Computed values

Task: estimate the r2SCAN + transition-state theory result for low-density a-InGaZnO₄ (4.75 g/cm³) with interstitial O (averaged across sites) (remark: a learned potential made the glass; not checked against measurements; it may sooner change its charge at most sites; a lower hop is often missed).
Answer: log10 Γ for the lowest-barrier hop of the O–O bond onto a different pair of O, Γ in s⁻¹, q = 0, 100 °C -2.0, log10 Γ for the lowest-barrier hop of the O–O bond onto a different pair of O, Γ in s⁻¹, q = 0, 250 °C 2.3 and log10 Γ for the lowest-barrier hop of the O–O bond onto a different pair of O, Γ in s⁻¹, q = 0, 400 °C 4.7